Calculated properties

* adsorbate-free Ta(110), surface Ta atom (bonded to 10 Ta, and to B and Cl of the adsorbate; 0.1 Å above the adsorbate-free surface's top heavy atom; one of 2 alike) beside the adsorbed product of the step BCl3 → BCl2* + Cl*, areal coverage of 0.81 per square nanometer: r2SCAN ΔSCF on r2SCAN+rVV10 geometries (remark: its lab check passed, but had no case like this; the product may have lower forms) BE(Ta 4f7/2) relative to the Fermi edge with single-line experimental calibration 22.13 eV, tantalum 4f7/2 core-electron binding energy shift (ΔCEBE) from the same level in the substrate 0.56 eV, initial-state contribution to the Ta 4f7/2 core-level shift relative to the substrate peak 0.67 eV, final-state component of the Ta 4f7/2 CLS (referenced to the substrate line) -0.11 eV